DFT results

PET-OMAD-S (machine-learned potential) gives CaCdC$_4$N$_4$S$_4$ (C2, No. 5) a formation energy per atom of -0.14 eV/atom.
r2SCAN+D3(BJ) gives ZrP2O6F2 (P-3m1) (remark: without LO-TO splitting) a highest-frequency Γ mode without LO–TO splitting of 1156 cm^-1.
r²SCAN gives Y$_3$Ru$_2$Pt (P4/mmm, No. 123) (lattice parameters set to Y$_3$Ru$_2$Ni values) a resistivity ρ at 300 K of 6.7 μΩ cm.
WC predicts that B19 MoRh (Pmma) (+1.2% uniaxial strain along [010]) has a mean atomic volume of 14.5 Å³ per atom.